Simulation summary

1. Pd4Ni4Ge3Si5 in Pm, monoclinic: MACE-MPA-0 (machine-learned potential) min. optical phonon freq. at Γ (imag. as negative) 80.86 cm^-1
2. zinc sulfide in P63/mmc, hexagonal: GGA-PBEsol relative energy vs. the P63mc polymorph 293.7 meV atom⁻¹
3. La2WS6 in R-3, rhombohedral, under an applied pressure of 4.5 GPa: GGA-PBE cell length a 6.683 angstrom, lattice constant c 14.55 angstrom, density 5.789 g cm⁻³, avg. NN distance r_NN 2.473 angstrom, shortest La nearest-neighbour distance 2.831 angstrom, first-shell La bond distance (max.) 3.197 angstrom
4. PtCu3 in Pm-3m, cubic: LDA (VWN) D(E) averaged from about 0.2 eV below to about 0.2 eV above E_F 0.447 states/eV per atom
5. WMoN2 in Cc, monoclinic, biaxially strained by +0.5% in the (010) plane: GGA-PBEsol D(E) averaged from about 0.4 eV below to about 0.4 eV above E_F 0.395 states/eV per atom, E_strain 1.086 meV atom⁻¹, avg. in-plane stress (+ = tension) 3.678 GPa
6. SiAl2 in I4/mmm, tetragonal: LAK D(E) averaged from about 0.2 eV below to about 0.2 eV above E_F 0.371 states/eV per atom
7. Au3InBi in P2/m, monoclinic, biaxially strained by -3% in the (001) plane: GGA-PBEsol volume 22 Å^3/atom
8. Cu6AuSn in P4/mmm, tetragonal: SevenNet-l3i5 (machine-learned potential) min. optical phonon freq. at Γ (imag. as negative) 75.21 cm^-1
9. InAlSb2 in P3m1, trigonal, biaxially strained by -1.5% in the (0001) plane: DFT-LDA calculated band gap 0.3 eV
10. GaAlNAs in P3m1, on the lattice of GaAlNP: WC D(E) averaged from about 0.2 eV below to about 0.2 eV above E_F 0.080 states/eV per atom
11. PbSb2O6 in P-31m: rev-vdW-DF2 directionally averaged hole effective mass (harmonic mean) 0.702 m₀
12. LiGaSSe, sheet, on the lattice of InGaSSe: r2SCAN+D3(BJ) (remark: doubtful) conduction band minimum below the vacuum level 3.2 eV